Calculated properties

Task: estimate the r2SCAN on r2SCAN+rVV10 geometries result for intact adsorbed 1,2,4-triazole on Ru(0001) with one hcp-bound O atom per four top-layer Ru atoms (2×2 periodicity) (coverage 0.99 per nm²).
Answer: adsorbate-modified work function 4.72 eV

Q: What does HSE06 ΔSCF on r2SCAN+rVV10 geometries give for an N atom (in a molecule with no bond to the surface; bonded to H and 2 C; donating an H bond to O) of intact adsorbed pyrrole on amorphous Al2O3 with 7.2 OH per nm² (coverage 0.90 per nm²) (remark: not checked against measurements; one small patch, and a learned potential made the glass; the surface is metastable, as it has a lower form; a bond of the surface opens)?
A: The core-level N 1s binding-energy shift (relative to N bonded to H and 2 C in gaseous pyrrole) is -1.34 eV.

Q: What does r2SCAN on HSE06 geometries give for an oxygen vacancy adjacent to a hafnium vacancy in monoclinic HfO2 (charge -3, spin 1/2, on the O site with 3 Hf at a mean 2.08 Å, about C1 symmetry, nucleus: O with 4 Hf at 2.15 to 2.23 Å, 2.23 Å from the atom with the most spin)?
A: The integrated spin magnetization in the atom's Voronoi volume is 0.012 electrons.

Task: estimate the r2SCAN+rVV10 + spin-orbit coupling result for vanadium substituting for Mo next to a vacancy of Te in an isolated, free-standing 2H-MoTe2 monolayer (remark: such values missed their lab check).
Answer: (+/0) defect level above the top of the valence band -0.14 eV, (+/0) defect level below the bottom of the conduction band 1.17 eV, position of the +1/0 defect transition level relative to E_vac -5.08 eV, (0/−) defect level above the top of the valence band 0.40 eV, (0/−) defect level below the bottom of the conduction band 0.63 eV and position of the 0/-1 defect transition level relative to E_vac -4.54 eV

Task: estimate the DFT (LDA) result for Ca-Ta co-doped wurtzite AlN with 33.3% Ca and 16.7% Ta on the cation sites (stress-free, one quasi-random Al24Ca16Ta8N48 cell, single domain) (remark: the same calculation in r2SCAN+rVV10 missed its lab check; uncertain, as one strain is very soft; functionals disagree widely).
Answer: d33 piezoelectric coefficient 77.4 pm/V

Task: estimate the HSE06 (partly with r2SCAN force constants) + T-matrix and Boltzmann transport result for an arsenic-on-phosphorus substitution in GaP (neutral, 1e20 defects/cm³) (remark: the same calculation in r2SCAN missed its lab check).
Answer: average defect scattering rate of 0.5 THz phonons from the force-constant difference alone 9.6e-05 ns⁻¹, average defect scattering rate of 1 THz phonons from the force-constant difference alone 0.0018 ns⁻¹, average defect scattering rate of 1.5 THz phonons from the force-constant difference alone 0.014 ns⁻¹, average defect scattering rate of 2 THz phonons from the force-constant difference alone 0.077 ns⁻¹ and average defect scattering rate of 3 THz phonons from the force-constant difference alone 2.7 ns⁻¹

Task: estimate the optB88-vdW//rev-vdW-DF2 result for the reaction IrCp(CO)2(g) + 2 Al(CH3)3(g) → IrAl(s) + Al(CH3)2Cp(g) + C2H4(g) + 2 CO(g) + 2 CH4(g) (remark: this method missed its lab check, putting depositions too far uphill).
Answer: ΔE_elec of reaction -1.24 eV, thermodynamic driving force as ΔG of reaction at 200 °C, each gas at 1 bar -2.83 eV, thermodynamic driving force as ΔG of reaction at 300 °C, each gas at 1 bar -3.15 eV and thermodynamic driving force as ΔG of reaction at 400 °C, each gas at 1 bar -3.45 eV

Task: estimate the DFT-r2SCAN result for potassium at an interstitial site in alpha-Si3N4 in P31c, trigonal (remark: this charge state isn't settled).
Answer: minimum K–N interatomic distance in charge state -1 2.44 Å

Task: estimate the HSE06 on r2SCAN geometries result for an In atom (bonded to 5 O; 2.74 Å from the defect) at an O vacancy holding one H (charge +1; as H on metal; the missing O was bonded to 2 In and 2 Ga; nearest metals Ga at 1.8 Å, Ga at 2.2 Å, In at 2.3 Å, In at 2.7 Å and Ga at 3.5 Å) in amorphous In-Ga oxide (In:Ga = 1:2) (remark: such values missed their lab check, which had only other elements; a learned potential made the glass; includes a lasting rearrangement of the glass).
Answer: ¹¹⁵In NQCC (C_Q) 503 MHz

Q: What does DFT-r2SCAN give for TiN in Fm-3m, cubic (in tension along [100], other stresses relaxed) (remark: past the first instability in r2SCAN)?
A: The σ_true at 10% tensile strain is 32.0 GPa, the σ_true at 12.5% tensile strain is 33.8 GPa, the σ_true at 15% tensile strain is 34.1 GPa and the σ_true at 17.5% tensile strain is 33.3 GPa.

Task: estimate the PBEsol at r2SCAN's lattice result for Si on Ga's site next to Si on Ga's site in InGaZnO4 in P2/m (Ga and Zn ordered in rows, charge +2, Ci but nearly C2h symmetry, local vibrational mode: the highest of 8) (remark: its lab check passed, but had no case like this).
Answer: harmonic wavenumber 908 cm⁻¹

Q: What does optB88-vdW//r2SCAN+rVV10 give for the reaction O-H* + HfCl4 → O-HfCl3* + HCl at a full inhibitor layer of butylphosphonic acid (bound by BuPO3H2 + OH* → PC4H10O3* + H2O; 4.5 per nm²), less one molecule per cell, on hydroxylated m-ZrO2(-111) surface (4.5 bridging OH/nm²) (1.33 nm² cell) (remark: not checked against measurements; from a constrained structure, not a true saddle; the reference layer relaxed to a lower form; the true top may be higher)?
A: The transition-state energy relative to the separated reactants is 0.19 eV, the activation energy Ea referenced to the adsorbed state is 0.90 eV and the inhibitor-induced shift in transition-state energy (inhibited minus uninhibited surface, each at its best site) is 2.30 eV.

Task: estimate the LAK on r2SCAN geometries result for an O atom (bonded to 1 Ga and 3 Zn; 3.56 Å from the defect) at an O vacancy (charge +2; the missing O was bonded to 1 Ga and 3 Zn; nearest metals Zn at 1.8 Å, Zn at 2.3 Å, Zn at 2.3 Å, Ga at 2.3 Å and Ga at 3.2 Å) in a-InGaZnO (In:Ga:Zn = 1:1:4) (remark: such values missed their lab check; a learned potential made the glass; includes a lasting rearrangement of the glass).
Answer: ¹⁷O NMR quadrupolar coupling parameter C_Q -3.60 MHz

Q: What does HSE06 ΔSCF on r2SCAN geometries give for an O atom (neighbours In at 2.08 Å (which has 5 O), In at 2.14 Å (5 O), In at 2.20 Å (6 O); 2.54 Å from the defect) at interstitial H (charge -1; as H on metal; nearest metals In at 1.9 Å, In at 1.9 Å, In at 2.4 Å, Zn at 2.7 Å and In at 3.0 Å) in a-InGaZnO (In:Ga:Zn = 10:1:1) (remark: not checked against measurements; a learned potential made the glass; usually not the lowest form at this charge; without the cell's charged background, about 0.2 eV higher per unit of positive charge)?
A: The oxygen 1s core-level binding energy minus its mean value in the film without defects is -0.72 eV.

Q: What does DFT (LDA) give for tetragonal (P42/nmc) HfO2 with uncompensated vacancies on 3.12% of the O sites (clamped to the polar phase's (111) plane at 0% biaxial strain, in its own lowest orientation, Hf32O62 cell) (remark: not checked against measurements)?
A: The calculated E_gap (counting any defect levels) is 1.10 eV.

Q: What does r2SCAN+rVV10//rev-vdW-DF2 give for CH2C(CH)N* → CH2CN* + CH* on Si-terminated TaSi2(10-12) (remark: not checked against measurements)?
A: The reaction energy for separately adsorbed reactants and products is 0.30 eV.

Q: What does r2SCAN with HSE06 band edges give for phosphorus at an interstitial site in rhombohedral YOF in R-3m, rhombohedral (in the growth that favours it most, with chemical potentials relative to the elements of 0 eV for P) (remark: a lower state may be missing; an unsure finite-size correction; not checked against measurements)?
A: The formation energy (charge +3, Fermi level at VBM) is -4.93 eV and the formation energy (EF = Eg/2) is 5.03 eV.

Task: estimate the HISS result for a Si dangling bond (backed by three Si, a model of the Pb1 centre) with Sb in place of the Si near the interface of Si(001)/SiO2 interface (0.7 Å into the Si from interface 2) (remark: one site in one model; shallow levels aren't counted).
Answer: thermodynamically stable charge state across the entire band gap of Si 0.00 e

Task: estimate the PBEsol at r2SCAN's lattice result for a nitrogen-on-oxygen substitution adjacent to a germanium-on-silicon substitution in alpha-quartz SiO2 in P3221, trigonal (charge 0, C1 symmetry).
Answer: N-Si bond distance at the defect site 1.722 Å

Q: What does DFT (LDA) give for monoclinic (P21/c) Hf0.5Zr0.5O2 with Gd on 3.12% and Sc on 3.12% of cation sites and compensating vacancies on 1.56% of O sites (stress-free, one quasi-random Hf15Zr15GdScO63 cell) (remark: not checked against measurements)?
A: The energy difference from the polar Pca2_1 phase, E − E(Pca2_1) is -37.8 meV per formula unit.

Task: estimate the PBEsol on rescaled r2SCAN geometries result for a free-standing 0.63 nm thick (001) film of IrSi in Pnma (8 atomic layers, both faces Si-terminated and cut 0.89 Å above the next Ir layer).
Answer: N(EF) 0.403 states/(eV atom)

Q: What does PBE0-D3(BJ)//ωB97X-D3(BJ) give for the ionizing electron–GaH(OH)2 collision producing GaH(OH) + OH⁺ + 2e in the gas phase (remark: not checked against measurements)?
A: The thermodynamic threshold (T = 0 K) is 17.26 eV.

Q: What does scalar-relativistic r2SCAN give for an isolated pair of neutral Na and Ag atoms (lowest electronic state found, positive if the Ag end is positive)?
A: The dipole moment at a separation of 1.8 Å is -3.89 D, the dipole moment at a separation of 2 Å is -4.23 D and the dipole moment at a separation of 2.2 Å is -4.59 D.

Task: estimate the DFT-HSE06 result for a manganese-on-silicon substitution in 4H-SiC (4H polytype, charge +1, spin 1, on the hexagonal site of Si, about C3v symmetry, nucleus: C with 4 Si at 1.88 to 1.89 Å, 4.74 Å from the atom with the most spin, mean of 6 alike) (remark: may be spin-contaminated).
Answer: A(¹³C) principal value (smallest in magnitude) 0.05 MHz, middle principal component of the carbon-13 HFC tensor (ordered by magnitude) 0.14 MHz, largest-magnitude principal component of the carbon-13 HFC tensor -1.81 MHz and core-polarization correction to the ¹³C Fermi-contact hyperfine coupling 1.02 MHz